Simulation summary

Compound	Case	Method	⁷⁵As nuclear quadrupole coupling constant [MHz]	Spin-up minus spin-down electron count in the atom's Voronoi cell [electrons]
gallium arsenide (GaAs)	Ti dopant on a Ga site (Ti_Ga), charge 0, spin 1/2, about D2d symmetry, nucleus: As with 3 Ga at 2.45 to 2.46 Å and 1 Ti at 2.51 Å, 2.51 Å from the atom with the most spin, mean of 4 alike	DD-PBE0 on HSE06 geometries	-92.3	-0.005